Computed values

Within HISS+SOC, ZnCuMo [P4mm] (cell parameters taken from MoIrZn) is found to have an electronic density of states near the Fermi level (within about 0.2 eV) of 0.300 states/eV per atom. Al3B2P3Sb2 [R3m] was studied in r²SCAN+SOC, where its electronic density of states near the Fermi level (within about 0.2 eV) equals 0.116 states/eV per atom. Within SevenNet-0 (machine-learned potential), CdB2TiO6 [R-3] is found to have an elastic modulus C44 of 35.29 GPa, a Voigt-Reuss-Hill Poisson ratio ν_VRH of 0.318, a vL (polycrystal) of 6.714 km s⁻¹, a shear sound speed (polycrystalline) of 3.466 km s⁻¹ and a θD^el of 528.2 K. Y2SnSe4 [C2/m] was studied in GGA-PBEsol (remark: doubtful), where its static dielectric constant κ equals 31.4. Within r²SCAN, CuAgYSi2 [I-4m2] is found to have a heat of formation of -0.50 eV per atom. Within MACE-MPA-0+D3(BJ) (machine-learned potential), SiO2 [I-4] is found to have a heat of formation of -2.98 eV per atom. In the lab, SiO2 (alpha quartz, P3121) shows a formation enthalpy of -910.94 kJ/mol, or -3.1471 eV/atom. Within r²SCAN, Mo4W3Ta [Pmmm] (-0.75% (100) biaxial strain) (remark: without LO-TO splitting) is found to have a top zone-centre optical mode of 278 cm-1. Within GGA-PBEsol, NiMnCo2B2 [Fmm2] is found to have an electronic density of states near the Fermi level (within about 0.2 eV) of 0.998 states/eV per atom, an electron spin polarization in an energy window around EF of -40.28 %, a Hill-averaged shear modulus GH of 109.7 GPa, an aggregate Young's modulus Y (VRH) of 287.0 GPa, a largest atomic spin magnetic moment of 2.305 Bohr magnetons and a Voigt-Reuss-Hill Poisson ratio ν_VRH of 0.308. Within GGA-PBEsol, K2AgIrCl6 [P-3m1] (+0.5% uniaxial strain along [1-100]) is found to have an E_strain of 0.043 meV atom⁻¹ and a uniaxial stress (+ tensile, − compressive) of 0.097 GPa. LaPtSi [I41md] (-1% biaxial strain in the (001) plane) was studied in HSE06, where its theoretical bandgap energy equals 0.00 eV. In the lab, unstrained LaPtSi (tI12, I41md) shows a band gap of 0 eV (a metal, no gap). Rb2TeO3 [P321] (-1.5% (0001) biaxial strain) was studied in r²SCAN (remark: without LO-TO splitting), where its top zone-centre optical mode equals 775 cm-1. Within PBE0, GaAl6BN8 [F-43m] (at 3 GPa) is found to have a theoretical bandgap energy of 5.22 eV.